First-principles data

[r2SCAN meta-GGA] AlFeGa2 in P4_2/m: mean atomic volume = 15.4 A^3/atom
[r2SCAN meta-GGA] Ag4BaO3 in P1: magnetic moment = 0.00 μB/atom
[r2SCAN meta-GGA] AuCuS in Cmcm: B0 = 66 GPa
[r2SCAN meta-GGA] Ce2LaO6Y in P3m1: mean atomic volume = 15.4 A^3/atom
[r2SCAN meta-GGA] Si2TiW3 in P6_122: magnetic moment = 0.00 μB/atom
[r2SCAN meta-GGA] Ti3MnO in Pm-3m: E_form = -1.21 eV per atom
[r2SCAN+rVV10] palmierite-type Ba3O8P2: shear modulus G = 42 GPa, E-modulus = 108 GPa
[r2SCAN meta-GGA] CoGa4V5 in P4/m: mass per unit volume = 7.25 g/cm^3, energy relative to competing phases = 79 meV per atom, cohesion energy = 4.17 eV per atom, density of states at the Fermi level = 0.61 per eV per atom